First-principles data

A neutral V(Nb) center in columbite-type MgNb2O6 (Nb-rich limit) was studied in r2SCAN, where its defect formation enthalpy ΔH_f equals 14.1 eV.

A Zn(Mg) center in CsMgH3 in R-3m (3b site (0, 0, 0.5), in equilibrium with the compound's decomposition products) was studied in r2SCAN with HSE06 band edges, where its formation energy at the VBM for charge state +2 equals -2.22 eV, its formation energy at the VBM for charge state 0 equals 1.30 eV and its formation energy at the VBM for charge state -1 equals 5.71 eV.

The (100) face of Cs2Nb3O5Cl7 in C2/c (Cs-terminated, with 3 Cl beneath, from the bulk band edges) was studied in r2SCAN+rVV10, where its ionization energy equals 6.8 eV.

The (010) face of Ba3Cd2As4 in C2/m (Ba3Cd2As4-terminated, with Ba3Cd2As4 beneath) was studied in r2SCAN+rVV10, where its outward relaxation of surface Cd atoms relative to the slab center equals -0.02 Å.

The (111) face of Mg5ZnO6 in C2/m (Mg2O2-terminated, with MgZnO2 beneath) was studied in r2SCAN, where its surface energy σ equals 1.7 J m-2.

The (011) face of Li4Ba3Bi4 in Immm (LiBa-terminated, with Bi beneath) was studied in r2SCAN+rVV10, where its half the trace of the surface stress tensor (tensile positive) equals 0.5 N/m.

The (010) face of K2S2O8 in P-1 (O-terminated, with K beneath) was studied in r2SCAN, where its outward relaxation of surface O atoms relative to the slab center equals -0.07 Å.

Within HSE06, interstitial O in Mg3WO6 in R-3 is found to have a (+2/+1) thermodynamic transition level above the valence band edge of 0.97 eV, a (+2/+1) thermodynamic transition level below the conduction band edge of 3.84 eV, a (+1/0) thermodynamic transition level above the valence band edge of 1.44 eV, a (+1/0) thermodynamic transition level below the conduction band edge of 3.36 eV, a (0/-2) thermodynamic transition level above the valence band edge of 2.76 eV and a (0/-2) thermodynamic transition level below the conduction band edge of 2.04 eV.

Interstitial Li in BiO(NO3) in Pcca was studied in r2SCAN+rVV10 with HSE06 band edges (remark: further charges may be stable), where its (+1/0) thermodynamic transition level above the valence band edge equals 3.28 eV and its (+1/0) thermodynamic transition level below the conduction band edge equals 0.81 eV.

Within RPA+ on HSE06's orbitals, bromine vacancy migration in rock-salt RbBr (q=+1) is found to have an energy barrier of the shortest elementary jump (4.90 Å) of 0.68 eV.

The (110) face of Sr6Al7O16F in I-42d (terminated by O (out of AlO), with half a layer of Al2O4, Al, O, SrO2, Al (out of AlO) and Sr beneath, from the bulk band edges) was studied in r2SCAN, where its ionization energy equals 6.1 eV.

O on P's site in CdGa4P4S in R3m (site 3a at 0 0 0.05) was studied in r2SCAN with HSE06 band edges, where its number of unpaired spins in charge state +1 equals 0.00, its number of unpaired spins in charge state 0 equals 1 and its number of unpaired spins in charge state -1 equals 0.00.